First-principles data

At the DFT (LDA) level, a (10-10) slab of NaN3 (R-3m) (8.4 Å thick) (remark: doubtful: it includes the strain energy of another functional's geometry) shows a γ_surf of 0.46 J/m².